With transition-state theory on r²SCAN on r²SCAN+rVV10 geometries, we obtain for one H2O molecule in amorphous GeO2 (remark: not checked against measurements; a learned potential made the glass; uncertain by an order of magnitude or more; a real film may be far more permeable; in some cells what the saddle joins is unconfirmed, or one of the path's saddles is unconfirmed, so the barrier may be too low, or a lower path may be missing, or the gas only turns or shifts at the saddle) a log10 of the permeability in mol/(m s Pa) (dilute gas, 200 °C, median over 5 cells) of -16.6 and a log10 of the permeability in mol/(m s Pa) (dilute gas, 400 °C, median over 5 cells) of -16.1.